Simulation summary

At the r2SCAN+rVV10, from the optical spectrum level, NaCu4S4 (P-3m1) (wavelength: 633, thickness: 10) shows an intraband plasma frequency of 2.89 eV.
According to r2SCAN+rVV10, RbZnP (P4/nmm) has a mean in-plane effective mass of holes m_h* of 0.34 m₀.
At the DFT-r2SCAN level, α-HfNI shows a high-frequency dielectric constant ε_∞ (r2SCAN) of 5.56.
At the DFT-PBEsol level, Li2ScRhSi2 (Pmn2_1) shows a ΔH_f of -0.57 eV/atom.